Simulation summary

1. CH4 adsorbed on the Ru(0001) surface precovered with 13.8 × 10^14 CH/cm², slab area 1.02 × 10⁻¹⁴ cm² per cell: RPBE//rev-vdW-DF2 (remark: the same calculation in rev-vdW-DF2 missed its lab check on clean surfaces) adsorption energy E_ads (negative = bound) 0.09 eV, change in adsorption energy relative to the clean surface (positive = weaker binding) -0.02 eV
2. benzaldehyde adsorbed on α-cristobalite SiO2(101) with 2.4 OSiMe3 and 2.4 OH per nm², undissociated, 0.61 molecules/nm²: ωB97M-V//r2SCAN+rVV10 (remark: not checked against measurements; distant slab atoms move, so it may depend on the cell's size; one of several forms of this termination; at best metastable, as a reacted form is lower in r2SCAN+rVV10) adsorption energy (negative if bound) -0.84 eV
3. atomic S adsorbed on bare CoSi2(111), ending in a Si-Co-Si trilayer, adsorbate surface density 0.91 × 10¹⁸ m⁻²: vdW-DF2 (remark: not checked against measurements; a bond of the surface opens) adsorption energy (negative if bound) -3.47 eV
4. HfCl4 adsorbed on a free monolayer of MoSe2, coverage 0.66 per nm², intact: ωB97M-V//r2SCAN+rVV10 (remark: not checked against measurements) adsorption energy (negative if bound) -0.56 eV
5. HCl on a β-Si3N4(0001) substrate with OH and NH areal densities of 6.0 and 6.0 nm⁻², respectively, undissociated, 0.67 molecules/nm²: ωB97M-V//r2SCAN+rVV10 (remark: not checked against measurements; the surface is metastable, as it has a lower form) adsorption energy (negative if bound) -0.28 eV
6. CHCCHCCF2 adsorbed on Al-terminated θ-CuAl2(001): RPBE//rev-vdW-DF2 (remark: the same calculation in rev-vdW-DF2 missed its lab check) adsorption energy E_ads (negative = bound) -2.93 eV, ΔE_f (vs. CH4(g), HF(g), H2(g)) 8.77 eV
7. CF2 on 2×1-reconstructed Si0.5Ge0.5(100) with both atoms of each dimer capped by one H, undissociated, 0.82 molecules/nm²: rev-vdW-DF2//r2SCAN+rVV10 (remark: not checked against measurements; one random arrangement of the alloy; at best metastable, as a reacted form is lower in r2SCAN+rVV10) adsorption energy (negative if bound) -0.17 eV
8. N2O adsorbed on Ge(100)-(2×1), with one H on each dimer atom, coverage 0.78 per nm², intact: HSE06-D3//r2SCAN+rVV10 (remark: not checked against measurements) adsorption energy (negative if bound) -0.20 eV
9. cyclo[C(CCH2)CHCHCHCH] on Ni-terminated δ-Ni2Si(100) (axes b < a < c): r2SCAN+rVV10//rev-vdW-DF2 (remark: the same calculation in rev-vdW-DF2 missed its lab check) adsorption energy E_ads (negative = bound) -3.34 eV, E_f (vs. CH4(g), H2(g)) 8.07 eV
10. MoOCl4 adsorbed on H-precovered Mo(321) with 10.8 H atoms per nm², slab area 1.11 × 10⁻¹⁴ cm² per cell: rev-vdW-DF2 (remark: this method missed its lab check on clean surfaces; it may split as it lands) adsorption energy E_ads (negative = bound) -5.19 eV, change in adsorption energy relative to the clean surface (positive = weaker binding) 1.68 eV
11. AlEt3 adsorbed on amorphous Al2O3 with 7.2 F per nm², undissociated, 0.90 molecules/nm²: HSE06-D3//r2SCAN+rVV10 (remark: not checked against measurements; partly dissociated, with a bond stretched by over 18%; one small patch, and a learned potential made the glass; counts from the monomer, though the vapour can be largely dimers; the surface is metastable, as it has a lower form; a bond of the surface opens) adsorption energy (negative if bound) -1.75 eV
12. CoCp2 adsorbed on bare monoclinic HfO2(-111), undissociated, 0.76 molecules/nm²: HSE06-D3//r2SCAN+rVV10 (remark: not checked against measurements) adsorption energy (negative if bound) -1.16 eV
13. Si(NMe2)4 adsorbed on bare Cu(111), coverage 1.14 per nm², intact: vdW-DF2 (remark: the same calculation in r2SCAN+rVV10 missed its lab check) adsorption energy (negative if bound) -0.69 eV
14. AlF on Rh(211): rev-vdW-DF2 (remark: this method missed its lab check) adsorption energy E_ads (negative = bound) -3.83 eV, formation energy E_f with respect to solid aluminum and gaseous HF and H2 -3.78 eV
15. aniline adsorbed on amorphous Si2N2O with 1.7 NH2, 3.4 OH and 3.4 NH per nm², undissociated, 0.85 molecules/nm²: RPBE-D3//r2SCAN+rVV10 (remark: not checked against measurements; one small patch, and a learned potential made the glass; the surface is metastable, as it has a lower form) adsorption energy (negative if bound) -0.79 eV
16. CH3F adsorbate on the Al/Co-terminated CoAl(110) facet: optB88-vdW//rev-vdW-DF2 (remark: the same calculation in rev-vdW-DF2 missed its lab check) adsorption energy E_ads (negative = bound) -0.27 eV, ΔE_f (vs. CH4(g), HF(g), H2(g)) 0.81 eV
17. Si2H6 on the Si-terminated tetragonal MoSi2(112) surface at an initial O coverage of 7.3 atoms/nm², slab area 1.24 × 10⁻¹⁴ cm² per cell: optB88-vdW//rev-vdW-DF2 (remark: the same calculation in rev-vdW-DF2 missed its lab check on clean surfaces; the surface itself rearranges; the layer rearranges into a lower form than its reference; may include a further rebuilding of the surface) adsorption energy E_ads (negative = bound) -0.60 eV, change in adsorption energy relative to the clean surface (positive = weaker binding) -0.13 eV
18. SiMeCl3 adsorbed on bare TiN(100), undissociated, 0.86 molecules/nm²: rev-vdW-DF2 (remark: the same calculation in r2SCAN+rVV10 missed its lab check; at best metastable, as a reacted form is lower in r2SCAN+rVV10) adsorption energy (negative if bound) -1.51 eV
19. atomic fluorine on the bare GaN(10-10) surface, adsorbate surface density 1.01 × 10¹⁸ m⁻²: ωB97M-V//r2SCAN+rVV10 (remark: not checked against measurements) adsorption energy (negative if bound) -3.75 eV, adsorption energy referenced to half a gas-phase F2 molecule -2.93 eV
20. H2O2 adsorbed on CH3-terminated Si(111), with one CH3 on each top Si atom, undissociated, 0.87 molecules/nm²: ωB97M-V//r2SCAN+rVV10 (remark: not checked against measurements; at best metastable, as a reacted form is lower in r2SCAN+rVV10) adsorption energy (negative if bound) -0.19 eV
21. Al(N(CH3)2)2[CH3C(NCH3)2] surface species on the Al/Rh-terminated (110) facet of RhAl, Me-amd: N,N'-dimethylacetamidinate: optB88-vdW//rev-vdW-DF2 (remark: the same calculation in rev-vdW-DF2 missed its lab check) adsorption energy E_ads (negative = bound) -2.71 eV, formation energy relative to Al(s), CH4(g), NH3(g) and H2(g) 3.59 eV
22. atomic Cl adsorbed on chlorinated rutile TiO2(110), with 2.6 terminal Cl and 2.6 bridging Cl per nm², adsorbate surface density 0.87 × 10¹⁸ m⁻²: rev-vdW-DF2//r2SCAN+rVV10 (remark: not checked against measurements; depends on the slab's thickness; a bond of the surface opens) adsorption energy (negative if bound) -1.35 eV, adsorption energy referenced to half a gas-phase Cl2 molecule 0.06 eV